First-principles data

(11-27)[1-100] symmetrical tilt boundary in hexagonal close-packed rhenium | r2SCAN + Landauer transport (remark: this method missed its lab check; may depend on the cell's size; may not be converged) | specific resistance 1.02 fΩ m² | mean electron reflection probability 59.4 % | Landauer conductance per area 0.5808 ×10¹⁵ S/m²